{"formula": "CaScGe2", "sg": "Amm2", "xc": "PBEsol", "lowest optical phonon at the zone centre (negative if imaginary) [cm⁻¹]": 91.01, "electron-phonon coupling constant λ": 0.353, "electrons' mean free path at 300 K [nm]": 5.338}
{"formula": "Sn2O3", "sg": "#14", "xc": "r2SCAN", "lowest optical phonon at the zone centre (negative if imaginary) [cm⁻¹]": 67.38, "mean electronic relative permittivity": 5.761, "long-wavelength refractive index (mean over directions)": 2.400}
{"formula": "CuCo5", "sg": "#189", "xc": "PBEsol", "lowest optical phonon at the zone centre (negative if imaginary) [cm⁻¹]": 157.7}
{"formula": "ScO2", "sg": "#12", "case": "uniaxial ε_[100] = +3%, ε_⊥ = 0", "xc": "HSE06", "lowest optical phonon at the zone centre (negative if imaginary) [cm⁻¹]": 199.0}
{"formula": "YAlN2", "sg": "P3m1", "xc": "PET-OMAD-S (machine-learned potential)", "lowest optical phonon at the zone centre (negative if imaginary) [cm⁻¹]": 158.0, "mean lattice thermal conductivity at 300 K [W/(m K)]": 17.99, "lattice thermal conductivity across the c axis at 300 K [W/(m K)]": 19.29, "lattice thermal conductivity along the c axis at 300 K [W/(m K)]": 15.40, "mean lattice thermal conductivity at 300 K with a single isotope of each element [W/(m K)]": 18.00}
{"formula": "TiGe3C4", "sg": "#160", "xc": "PET-OMat-S (machine-learned potential)", "lowest optical phonon at the zone centre (negative if imaginary) [cm⁻¹]": 96.61}
{"formula": "MnAuF6", "sg": "#148", "xc": "PBEsol", "lowest optical phonon at the zone centre (negative if imaginary) [cm⁻¹]": -37.57}
{"formula": "BaMgAsCl", "sg": "P4/nmm", "xc": "HSE06", "lowest optical phonon at the zone centre (negative if imaginary) [cm⁻¹]": 48.64}
{"formula": "Ti2Pt2Ni2InAl", "sg": "#115", "xc": "MACE-MPA-0 (machine-learned potential)", "lowest optical phonon at the zone centre (negative if imaginary) [cm⁻¹]": 67.10}
{"formula": "CoNi3", "sg": "#166", "case": "+2.4% equibiaxial strain in (0001)", "xc": "MACE-MPA-0 (machine-learned potential)", "lowest optical phonon at the zone centre (negative if imaginary) [cm⁻¹]": 107.1}
{"formula": "HgCu4", "sg": "#87", "case": "uniaxial [110] strain of +2%", "xc": "r2SCAN", "lowest optical phonon at the zone centre (negative if imaginary) [cm⁻¹]": 101.4}
{"formula": "ScBiO4", "sg": "#15", "xc": "HSE06", "lowest optical phonon at the zone centre (negative if imaginary) [cm⁻¹]": 93.02}
{"formula": "TlHF2", "sg": "R-3m", "case": "+1% uniaxial strain along [0001]", "xc": "r2SCAN", "lowest optical phonon at the zone centre (negative if imaginary) [cm⁻¹]": 50.75, "mean electronic relative permittivity": 2.377, "long-wavelength refractive index (mean over directions)": 1.542, "birefringence (extraordinary less ordinary index)": -0.021}
{"formula": "GaAl2P3", "sg": "#156", "case": "-2.4% equibiaxial strain in (0001)", "xc": "r2SCAN", "lowest optical phonon at the zone centre (negative if imaginary) [cm⁻¹]": 88.44, "mean lattice thermal conductivity at 300 K [W/(m K)]": 55.44, "lattice thermal conductivity across the c axis at 300 K [W/(m K)]": 62.61, "lattice thermal conductivity along the c axis at 300 K [W/(m K)]": 41.10, "mean lattice thermal conductivity at 300 K with a single isotope of each element [W/(m K)]": 57.05}
{"formula": "Ni2Ga2Sn", "sg": "P-3m1", "case": "-3% biaxial strain in the (0001) plane", "xc": "HSE03", "lowest optical phonon at the zone centre (negative if imaginary) [cm⁻¹]": 123.3}
{"formula": "SrMgGa4", "sg": "#187", "xc": "HSE06", "lowest optical phonon at the zone centre (negative if imaginary) [cm⁻¹]": 82.33}